First-principles data

[hybrid DFT (HSE06)] Al2 Ba1 S2 Se2 [#66]: a-axis length = 6.084 angstrom, unit-cell parameter b = 11.31 angstrom, unit-cell parameter c = 11.24 angstrom
[DFT (r2SCAN)] ordered Si0.5Sn0.375Ge0.125 [#215], C replacing Ge, substituted fraction x = 1/4: a-axis length = 5.820 angstrom, average distance from the dopant site to its 4 nearest neighbors = 2.018 angstrom, relative change in mean atomic volume = -3.930 %
[DFT (r2SCAN)] Ag3 Ca2 Sc1 [#123], Cd replacing Ag (14-fold site), substituted fraction x = 1/12: a-axis length = 3.570 angstrom, unit-cell parameter c = 10.98 angstrom, average distance from the dopant site to its 14 nearest neighbors = 3.417 angstrom, relative change in mean atomic volume = 0.887 %
[r²SCAN+rVV10] Nb2 S5 Se3 W2 [#1], As replacing Se (site 3 of 3), substituted fraction x = 1/6: a-axis length = 3.309 angstrom, unit-cell parameter b = 5.735 angstrom, unit-cell parameter c = 12.95 angstrom, average distance from the dopant site to its 3 nearest neighbors = 2.553 angstrom, relative change in mean atomic volume = -0.033 %